DFT results

- CuO (copper oxide) in P-1: r2SCAN+U+rVV10 density 6.47 g/cm³, energy above competing phases 19 meV/atom; vs experimental value: CuO (C2/c): density 6.4 g/cm³ (293 to 298 K)
- Ti3O5 in Cmcm: r2SCAN bulk modulus 195 GPa